Compound & Space group & Case & Method & Result \\
\hline
tin diselenide & - & two-dimensional crystal, 2L, θ = 180°, Se atop Se & HSE06@PBE & calculated minimum direct band gap 1.687 eV \\
trigonal SeTe3Zr2 & P3m1, no. 156 & - & PBE+D3(BJ) & average volume per atom 27.3 Å3/atom \\
orthorhombic Fe4MnPd2Pt & Pmmm, no. 47 & superlattice period 1 + 1 & GGA-PBEsol & spin polarization around the Fermi energy -19.83 %; maximum site-projected spin moment 2.905 Bohr magnetons \\
tetragonal AsInLi2 & P4/mmm, no. 123 & - & GGA-PBEsol & average DOS within approximately ±0.4 eV of the Fermi level 0.305 states/eV per atom \\